Calculated properties

1. TlTaSe$_{3}$(010) [Pnma], t$_{film}$ = 7.2 Å: DFT-PBEsol γ$_{surf}$ 0.2 J m-2
2. SnGe$_{2}$SeTe$_{2}$(010) [Cm], t$_{film}$ = 4.2 Å: optB86b-vdW (remark: doubtful: it includes the strain energy of another functional's geometry) γ$_{surf}$ 0.3 J m-2
3. Hf$_{2}$ZrVN$_{4}$(11$\bar{2}$0) [R3m], t$_{film}$ = 7.9 Å: DFT-r2SCAN γ$_{surf}$ 2.6 J m-2
4. Zn3Al [P4/mmm], (110) surface, 7.8 Å film: r2SCAN+D3(BJ) γ$_{surf}$ 1.3 J m-2
5. ZrMnGe(100) [I4/mmm], t$_{film}$ = 11.3 Å: DFT-HSE06 (remark: doubtful: it includes the strain energy of another functional's geometry) γ$_{surf}$ 2.0 J m-2
6. RuIr$_{2}$Si$_{2}$(0001) [P$\bar{3}$m1], t$_{film}$ = 10.2 Å: DFT-PBEsol γ$_{surf}$ 2.3 J m-2
7. W$_{4}$Ir$_{5}$Zn(101) [P4/mmm], t$_{film}$ = 11.0 Å: HSEsol (remark: doubtful: it includes the strain energy of another functional's geometry) γ$_{surf}$ 3.7 J m-2
8. Al$_{5}$NP$_{3}$As(100) [Imm2], t$_{film}$ = 7.5 Å: DFT (LDA) (remark: doubtful: it includes the strain energy of another functional's geometry) γ$_{surf}$ 1.0 J m-2
9. CaCuO2 [Cmmm], (110) surface, 13.5 Å film: PET-MAD-S 1.6 (machine-learned potential) γ$_{surf}$ 1.4 J m-2
10. Ni$_{2}$AgAl$_{3}$(110) [P4/mmm], t$_{film}$ = 10.2 Å: MACE-MPA-0 (machine-learned potential) γ$_{surf}$ 1.3 J m-2
11. CaZn$_{2}$Bi$_{2}$(10$\bar{1}$1) [P$\bar{3}$m1], t$_{film}$ = 3.5 Å: DFT-r2SCAN γ$_{surf}$ 0.4 J m-2
12. YHf$_{5}$N$_{6}$(010) [C2/m], t$_{film}$ = 9.6 Å: DFT-PBEsol γ$_{surf}$ 3.3 J m-2
13. NaIn$_{2}$I$_{3}$(001) [Immm], t$_{film}$ = 14.3 Å: PET-OMat-S (machine-learned potential) γ$_{surf}$ 0.1 J m-2
14. MgCd$_{3}$STe$_{3}$(11$\bar{2}$0) [P3m1], t$_{film}$ = 4.5 Å: N12-SX (remark: doubtful: it includes the strain energy of another functional's geometry) γ$_{surf}$ 0.2 J m-2
15. Cu5Zn2Al [I4/mmm], (100) surface, 9.3 Å film: HSE12s (remark: doubtful: it includes the strain energy of another functional's geometry) γ$_{surf}$ 1.3 J m-2
16. Rb$_{2}$GeBr$_{2}$I$_{2}$(001) [I4/mmm], t$_{film}$ = 9.1 Å: DFT-r2SCAN γ$_{surf}$ 0.1 J m-2